DFT results

Q: What does DFT (r2SCAN) give for a complex of substitutional Li on the Ga site and interstitial F in GaN (spin magnetic moments of 1 and 0 μB in charge states 0 and -1, respectively) (remark: the same atoms are lower as another defect; from an extrapolated curve; such values missed their lab check)?
A: The relaxation energy (charge 0, from the geometry of charge -1) is 0.40 eV and the Huang Rhys factor (charge 0, from the geometry of charge -1) is 10.

Q: What does HISS give for substitutional Zn on the Si site in 3C-SiC in F-43m, cubic (spin magnetic moments of 2 and 1 μB in charge states 0 and -1, respectively) (remark: such values missed their lab check)?
A: The relaxation energy (charge 0, from the geometry of charge -1) is 0.39 eV, the Huang Rhys factor (charge 0, from the geometry of charge -1) is 7.8, the effective phonon energy (charge 0, along the 0/-1 configuration coordinate) is 43 meV, the relaxation energy (charge -1, from the geometry of charge 0) is 0.45 eV, the Huang Rhys factor (charge -1, from the geometry of charge 0) is 7.9 and the effective phonon energy (charge -1, along the 0/-1 configuration coordinate) is 51 meV.

Q: What does DD-r2SCAN give for a complex of substitutional Si on the Hf site and substitutional Si on the Hf site in monoclinic HfO2 (net spin moment: 0 μB for charge -2, 1 μB for charge -3, metastable defect configuration for charge -2) (remark: a lower electronic state was found; one charge is never the lowest (negative U); the pair isn't bound at some charges; such values missed their lab check)?
A: The relaxation energy (charge -2, from the geometry of charge -3) is 2.37 eV.

Task: estimate the DFT (r2SCAN) result for Mg on In's site next to a vacancy of In in bixbyite In2O3 in Ia-3 (on the In site with 6 O neighbours at a mean 2.18 Å and the In site with 6 O neighbours at a mean 2.19 Å, net spin 0 μB at charge -2 and 1 μB at charge -3, in a metastable form at charge -2) (remark: one charge is never the lowest (negative U); a lower electronic state was found; the pair isn't bound at some charges; such values missed their lab check).
Answer: relaxation energy (charge -2, from the geometry of charge -3) 1.09 eV

Task: estimate the r2SCAN with HSE06 band edges result for a substitutional Ba impurity in Si (remark: not converged with the cell's size; unreliable, as a larger cell changes the relaxation energy greatly).
Answer: relaxation energy (electron capture at charge +1) 0.13 eV

Q: What does DFT (r2SCAN) give for substitutional Re on the Zn site in ZnO (spin magnetic moments of 1 and 2 μB in charge states +4 and +3, respectively) (remark: an unsure charge correction; one charge would lose its carrier to a band; from an extrapolated curve; such values missed their lab check)?
A: The relaxation energy (charge +4, from the geometry of charge +3) is 0.73 eV and the Huang Rhys factor (charge +4, from the geometry of charge +3) is 25.

Task: estimate the DD-r2SCAN result for substitutional Fe on the Hf site in ordered Hf0.5Zr0.5O2 in Pc, monoclinic (net spin moment: 4 μB for charge +2, 5 μB for charge +1, metastable defect configuration for charge +2) (remark: the same atoms are lower as another defect; may be a broken-symmetry spin state; the spin is unsure; from an extrapolated curve; such values missed their lab check).
Answer: relaxation energy (charge +2, from the geometry of charge +1) 1.12 eV and Huang Rhys factor (charge +2, from the geometry of charge +1) 35

Q: What does hybrid DFT (HSE06) give for Ni on La's site in hexagonal La2O3 in P-3m1 (net spin 2 μB at charge -1 and 1 μB at charge -2, in a metastable form at charge -2) (remark: it has rearranged away from the named sites; such values missed their lab check)?
A: The relaxation energy (charge -1, from the geometry of charge -2) is 1.40 eV and the relaxation energy (charge -2, from the geometry of charge -1) is 1.61 eV.

Task: estimate the DD-r2SCAN result for N on O's site next to a vacancy of O in beta-Ga2O3 in C2/m (on the O site with 3 Ga neighbours at a mean 1.91 Å and the O site with 4 Ga neighbours at a mean 2.01 Å, net spin 1 μB at charge 0 and 0 μB at charge -1, in a metastable form at charge -1) (remark: one charge is never the lowest (negative U); such values missed their lab check).
Answer: relaxation energy (charge 0, from the geometry of charge -1) 1.33 eV, Huang Rhys factor (charge 0, from the geometry of charge -1) 44, effective phonon energy (charge 0, along the 0/-1 configuration coordinate) 26 meV, relaxation energy (charge -1, from the geometry of charge 0) 1.20 eV, Huang Rhys factor (charge -1, from the geometry of charge 0) 38 and effective phonon energy (charge -1, along the 0/-1 configuration coordinate) 26 meV

Q: What does hybrid DFT (HSE06) give for substitutional Nb on the Al site in alpha-Al2O3 (spin magnetic moments of 2 and 3 μB in charge states 0 and -1, respectively) (remark: such values missed their lab check)?
A: The relaxation energy (charge 0, from the geometry of charge -1) is 1.11 eV, the Huang Rhys factor (charge 0, from the geometry of charge -1) is 13, the effective phonon energy (charge 0, along the 0/-1 configuration coordinate) is 77 meV, the relaxation energy (charge -1, from the geometry of charge 0) is 1.09 eV, the Huang Rhys factor (charge -1, from the geometry of charge 0) is 13 and the effective phonon energy (charge -1, along the 0/-1 configuration coordinate) is 75 meV.

Q: What does hybrid DFT (HSE06) give for Se on O's site in monoclinic ZrO2 in P21/c (on the O site with 4 Zr neighbours at a mean 2.21 Å, net spin 0 μB at charge +4 and 1 μB at charge +3, in a metastable form at charge +3) (remark: it has rearranged away from the named sites; one charge is never the lowest (negative U); such values missed their lab check)?
A: The relaxation energy (charge +4, from the geometry of charge +3) is 2.14 eV, the Huang Rhys factor (charge +4, from the geometry of charge +3) is 48, the effective phonon energy (charge +4, along the +4/+3 configuration coordinate) is 42 meV, the relaxation energy (charge +3, from the geometry of charge +4) is 1.82 eV, the Huang Rhys factor (charge +3, from the geometry of charge +4) is 59 and the effective phonon energy (charge +3, along the +4/+3 configuration coordinate) is 28 meV.

Task: estimate the DFT (r2SCAN) result for substitutional Pd on the Mg site in MgO (spin magnetic moments of 0 and 1 μB in charge states +2 and +1, respectively) (remark: such values missed their lab check).
Answer: relaxation energy (charge +2, from the geometry of charge +1) 1.24 eV, Huang Rhys factor (charge +2, from the geometry of charge +1) 17, effective phonon energy (charge +2, along the +2/+1 configuration coordinate) 65 meV, relaxation energy (charge +1, from the geometry of charge +2) 1.40 eV, Huang Rhys factor (charge +1, from the geometry of charge +2) 20 and effective phonon energy (charge +1, along the +2/+1 configuration coordinate) 65 meV

Task: estimate the DFT (r2SCAN) result for a complex of substitutional F on the O site and substitutional Hf on the Si site in alpha-quartz SiO2 (net spin moment: 0 μB for charge +1, 1 μB for charge 0, metastable defect configuration for charge 0) (remark: it has rearranged away from the named sites; one charge is never the lowest (negative U); such values missed their lab check).
Answer: relaxation energy (charge +1, from the geometry of charge 0) 1.87 eV

Task: estimate the DD-r2SCAN result for antisite O on the N sublattice in Si2N2O in Cmc2_1, orthorhombic (spin magnetic moments of 0 and 1 μB in charge states +1 and 0, respectively) (remark: one charge is never the lowest (negative U); from an extrapolated curve; such values missed their lab check).
Answer: relaxation energy (charge 0, from the geometry of charge +1) 3.31 eV

Task: estimate the HISS result for substitutional Pt on the Ti site in rutile (TiO2) (spin magnetic moments of 0 and 1 μB in charge states 0 and -1, respectively) (remark: depends on the cell's size; from an extrapolated curve; such values missed their lab check).
Answer: relaxation energy (charge -1, from the geometry of charge 0) 0.74 eV and Huang Rhys factor (charge -1, from the geometry of charge 0) 11

Task: estimate the DFT (r2SCAN) result for the Sn–vacancy pair in C in Fd-3m, cubic (spin magnetic moments of 2 and 1 μB in charge states 0 and -1, respectively) (remark: such values missed their lab check).
Answer: relaxation energy (charge 0, from the geometry of charge -1) 0.02 eV, Huang Rhys factor (charge 0, from the geometry of charge -1) 0.19, effective phonon energy (charge 0, along the 0/-1 configuration coordinate) 116 meV, effective phonon energy (charge -1, along the 0/-1 configuration coordinate) 115 meV and emission width at 0 K (hole capture at charge -1) 0.12 eV